- Pt4S3Se3Te2 [Cm], nanosheet, 1-layer slab: rVV10 energy of formation -0.3 eV/atom
- InAl2NP2 [Imm2], neutral phosphorus vacancy, supercell size: 30 atoms: DFT (PBEsol) (remark: doubtful: the moment doesn't fit the electron count, so bands are partly filled on this k-mesh) net spin moment of the cell 0.556 μB, largest spin moment on one atom 0.051 μB